Computed values

Compound & Symmetry & System & Theory & Remark & Result \\
\hline
ordered SnS$_{1.5}$Se$_{0.5}$ & #156 & (0001) plane strained biaxially by -1.2% & PBEsol+D3 & - & hole mass (harmonic mean over directions) 0.503 m_e \\
CdZn2SeTe2 & Cm & -1.2% biaxial strain in the (010) plane & vdW-DF2 & - & hole mass (harmonic mean over directions) 0.169 m_e \\
Ta$_3$VO$_{10}$ & #38 & (001) plane strained biaxially by +0.8% & r²SCAN & doubtful & hole mass (harmonic mean over directions) 7.412 m_e \\
In$_4$GaAlP$_6$ & #8 & uniaxial strain ∥ [100]: -1.5% & rVV10 & - & hole mass (harmonic mean over directions) 0.179 m_e \\
Ba2OTe & P3m1 & - & GLLB-SC & doubtful & hole mass (harmonic mean over directions) 1.554 m_e \\
Rb2TaNbO6 & Pmm2 & at 20 GPa & GGA-PBEsol & doubtful & hole mass (harmonic mean over directions) 1.309 m_e \\
Ga5AlP6 & R3 & - & GGA-PBE & - & hole mass (harmonic mean over directions) 0.272 m_e \\
BaAl$_2$HfO$_6$ & #155 & - & LDA & - & hole mass (harmonic mean over directions) 1.076 m_e \\
YSc5In2N8 & R3m & - & r²SCAN & - & hole mass (harmonic mean over directions) 0.441 m_e \\
ordered Al$_{0.4}$Sc$_{0.6}$N & #71 & - & GGA-PBE & - & hole mass (harmonic mean over directions) 0.414 m_e \\
Cs$_2$NaAuCl$_6$ & #139 & - & GGA-PBE & doubtful & hole mass (harmonic mean over directions) 2.352 m_e \\
CsGaF$_4$ & #119 & - & GGA-PBE & - & hole mass (harmonic mean over directions) 6.552 m_e; shear modulus (Hill average) 4.18 GPa; Young's modulus (Hill average) 11.24 GPa; elastic constant C11 21.14 GPa; elastic constant C12 11.83 GPa \\
barium indium tantalate & #123 & - & WC & doubtful & hole mass (harmonic mean over directions) 0.664 m_e \\
ordered Mg$_{0.5}$Zn$_{0.5}$SiN$_2$ & #7 & - & GGA-PBEsol & - & hole mass (harmonic mean over directions) 1.133 m_e \\
CsPbBr$_2$Cl & #123 & (100) plane strained biaxially by -1.6% & r²SCAN & - & hole mass (harmonic mean over directions) 0.173 m_e; energy relative to the unstrained cell 4.360 meV/atom; mean in-plane stress, positive in tension -1.050 GPa \\
cubic calcium stannate & - & at 1.5 GPa & GGA-PBE & doubtful & hole mass (harmonic mean over directions) 1.047 m_e \\